formula  symmetry  functional  ΔHf [eV/atom]
Sc2TeSe2  Fddd  r2SCAN+rVV10  -1.78
FeCo  R-3m, No. 166  r²SCAN  0.01
Tm6Cu16Al7  Fm-3m, No. 225  r²SCAN  -0.42
Zr3TaN2  Cmcm, No. 63  r²SCAN  -1.26
Mg2Cd2Te3Se  P-4m2, No. 115  r2SCAN+rVV10  -0.86
Ta4MoFe  P-3m1, No. 164  r²SCAN  0.06
MnFe3O5  Cmcm, No. 63  r2SCAN+U  -1.69
Sr3InP3  Pnma, No. 62  r2SCAN+rVV10  -1.16
InZr2Te4  P2/m, No. 10  r²SCAN  -0.88
Ba4Ag3Zn  Pmm2, No. 25  r2SCAN+rVV10  -0.21
Cs2AgCd  R3m, No. 160  vdW-DF3-opt2  -0.04
TlMo6O17  P-3m1  r²SCAN  -2.06
PtTe5  P2/m, No. 10  r²SCAN  -0.17
VSiO3  C2/c, No. 15  r²SCAN  -2.71
Zr3TiSn4O12  Pm  HSE06  -2.46
BaWN3  P21/c  r²SCAN  -0.79